Calculated properties

[r²SCAN] amorphous form of InGaZnO₄, In atom (bonded to 6 O; 2.85 Å from the defect) at interstitial H (charge +1; as a hydroxyl; nearest metals In at 2.6 Å, In at 2.6 Å, In at 2.8 Å, Ga at 3.3 Å and In at 3.3 Å) (remark: not checked against measurements; a learned potential made the glass; without the cell's charged background, about 0.2 eV higher per unit of positive charge; with the core hole its sign may differ): In 1s binding energy shift in the initial-state approximation, relative to the In mean in the pristine film = -0.01 eV, initial-state contribution to the In 1s binding energy shift, referenced to the same atom with no defect present = 0.35 eV
[r²SCAN] amorphous indium gallium zinc oxide with an atomic ratio of In:Ga:Zn = 3:1:2, In atom (bonded to 5 O and 1 H; to 5 O without the defect; 1.81 Å from the defect) at interstitial H (charge -1; as H on metal; nearest metals Zn at 1.8 Å, In at 1.8 Å, Ga at 2.3 Å, Zn at 2.6 Å and In at 3.5 Å) (remark: not checked against measurements; a learned potential made the glass; usually not the lowest form at this charge; without the cell's charged background, about 0.2 eV higher per unit of positive charge; with the core hole its sign may differ): In 1s binding energy shift in the initial-state approximation, relative to the In mean in the pristine film = -0.33 eV, initial-state contribution to the In 1s binding energy shift, referenced to the same atom with no defect present = -0.20 eV
[r²SCAN] amorphous indium gallium zinc oxide with an atomic ratio of In:Ga:Zn = 10:1:1, In atom (bonded to 4 O; 3.05 Å from the defect) at an O vacancy holding one H (charge -1; as H on metal; the missing O was bonded to 3 In; nearest metals In at 2.1 Å, In at 2.1 Å, In at 3.1 Å, In at 3.6 Å and Ga at 3.7 Å) (remark: not checked against measurements; a learned potential made the glass; it may ionize in a larger cell; metals trap two of the electrons, and in HSE06 such forms are almost never as stable as charge +1; includes a lasting rearrangement of the glass; without the cell's charged background, about 0.2 eV higher per unit of positive charge; with the core hole its sign may differ): In 1s binding energy shift in the initial-state approximation, relative to the In mean in the pristine film = -0.13 eV, initial-state contribution to the In 1s binding energy shift, referenced to the same atom with no defect present = -0.04 eV
[r²SCAN] amorphous indium gallium zinc oxide with an atomic ratio of In:Ga:Zn = 4:1:1, In atom (bonded to 5 O; 3.20 Å from the defect) at interstitial H (charge -1; as H on metal; nearest metals Zn at 1.6 Å, In at 1.8 Å, In at 3.0 Å, Ga at 3.2 Å and In at 3.2 Å) (remark: not checked against measurements; a learned potential made the glass; usually not the lowest form at this charge; without the cell's charged background, about 0.2 eV higher per unit of positive charge; with the core hole its sign may differ): In 1s binding energy shift in the initial-state approximation, relative to the In mean in the pristine film = -0.20 eV, initial-state contribution to the In 1s binding energy shift, referenced to the same atom with no defect present = -0.08 eV